Computed values

Calculations on Sn substituting for Ga (SnGa) (site 3 of 5) in monoclinic Ga5 P4 Sb1 [Cm, No. 8] (1 out of 15) with r2SCAN meta-GGA yield an energy of substitution of 1.96 eV.
Calculations on tetragonal Ge2 Rh2 Sm1 [I4/mmm, No. 139] with HISS yield a magnetization M of 1.21 μB per atom.
Calculations on Co3PdNi2 [P-6m2] with PET-OMat-S (machine-learned potential) yield an E_f of 0.07 eV/atom.
Calculations on the (110) surface of YScPd2 [Fm-3m] (4.8 Å film) with HSE06 hybrid DFT yield a work function Φ of 3.00 eV.